bixbyite yttrium oxide, hydrogen in an interstitial position adjacent to hydrogen in an interstitial position, in the q = 0 charge state by r²SCAN → Y Bader charge (one atom, 1.0 Å from the defect center) 2.18 e, O Bader charge (one atom, 1.3 Å from the defect center) -1.45 e, avg. Bader charge (2 O sites, 2.4 Å from defect center) -1.45 e, O Bader charge (one atom, 3.1 Å from the defect center) -1.45 e, Y Bader charge (one atom, 3.1 Å from the defect center) 2.20 e, O Bader charge (one atom, 3.6 Å from the defect center) -1.47 e
interstitial Y in amorphous TiN, initial guess: largest voids, structure relaxed, mean across sites by r²SCAN (remark: a learned potential made the glass) → Bader charge of Y at its equilibrium site 1.76 e, VB(Y), relaxed site 13.8 Å3, magnetic moment of Y at rest 0.0 μ_B, relaxed NN distance around Y 2.18 Å
single Y adatom on a free-standing h-BN monolayer containing a divacancy, at its final position after adsorption by r2SCAN+rVV10 → q_Bader(Y) 1.62 e, μ_Y (Hirshfeld) 0.52 μ_B, total magnetic moment 1 μ_B, d_min(Y–N) 2.10 Å, d_min(Y–B) 2.77 Å
GaAs in F-43m, Y on Ga's site at the extrinsic stacking fault on (111), charge 0 by r2SCAN (VASP) → Q_Bader(Y), site nearest the fault plane 1.8 e, distance from Y on the site closest to the fault plane to its nearest As neighbor 2.716 Å, Y off-site displacement (site nearest the fault plane) 0.16 Å, net atomic charge of Y from Bader analysis, far from the fault 1.8 e, d_min(Y–As) far from the fault 2.714 Å, off-center displacement of Y far from the fault 0.01 Å
interstitial Y in amorphous Si4O5N2, charge: 0, configurational average over supercells by r²SCAN (remark: a learned potential made the glass; charge or spin leaves the guest in some cells) → q_Bader(Y) at the migration saddle 1.85 e, total spin magnetic moment at the top of the migration barrier 1 μ_B, distance between Y and the closest neighboring atom in the activated state of migration 2.20 Å, network deformation energy of the glass in the activated state of the diffusion hop 7.72 eV
gallium nitride (GaN) in P63mc, Y_Ga at the (0001) I1 stacking fault, in the q = 0 charge state by r²SCAN → Q_Bader(Y), site nearest the fault plane 1.99 e, distance between yttrium and its closest atom, for Y on the site nearest the fault plane 2.177 Å, net atomic charge of Y from Bader analysis, far from the fault 2.00 e, shortest bond length of Y in the bulk-like region away from the fault 2.178 Å, defect relaxation volume away from the fault, in the bulk-like region 11.5 Å3
Y_i in a-SiCN:H ([H] = 39 at.%), for q = 0, averaged over cells with only the lowest-energy site of each counted by r²SCAN (remark: the glass is a bond-switching model) → q_Bader(Y) 1.85 e, total magnetic moment 1 μ_B
one Y atom on free-standing pristine monolayer 1T-HfSe2, where it lands by r2SCAN+rVV10 → q_Bader(Y) 1.76 e, d_min(Y–Se) 2.60 Å, d_min(Y–Hf) 3.70 Å
α-cristobalite SiO2(101) surface with 4.9 single silanol groups per nm², Y atom (bonded to 15 C, and to O of the surface) of intact adsorbed YCp3, adsorbed at an areal density of 0.61/nm² by r2SCAN on r2SCAN+rVV10 geometries → ground-state QTAIM charge of Y 1.98 e, atoms-in-molecules (AIM) charge on Y with the core vacancy present and its charge counted 2.04 e, adsorbate Bader electron gain in the core-hole state (overstates charge transfer) 0.09
one Y atom on free-standing pristine monolayer 1H-NbS2, where it lands by rev-vdW-DF2 → q_Bader(Y) 1.77 e, μ_Y (Hirshfeld) 0.00 μ_B, total magnetic moment 0 μ_B, d_min(Y–S) 2.47 Å, d_min(Y–Nb) 3.51 Å
one Y atom adsorbed on suspended graphene with an SW(55-77) defect, at its final position after adsorption by r2SCAN+rVV10 (remark: the atom heals the defect) → q_Bader(Y) 1.02 e, d_min(Y–C) 2.56 Å
amorphous TaN with one Ta atom replaced by Y, average over sites by r²SCAN (remark: a learned potential made the glass) → q_Bader(Y) 1.73 e, VB(Y) 12.2 Å3, atomic magnetic moment of Y 0.0 μ_B, dNN of Y 2.21 Å